Within B3LYP-D4/C-PCM with 12 explicit outer waters, La(C6H4O2)2(H2O)5⁻ (aq) (capped square antiprismatic, singlet, ligand bound by 4 phenolic O; ligand, in any protonation state: catecholate) is found to have a mean La–O bond length to the ligand's phenol group of 2.566 Å, an average La–OH₂ bond length of 2.760 Å, a number of hydrogen bonds donated to outer-sphere water molecules of 8 and a nHB accepted from outer-shell waters of 10.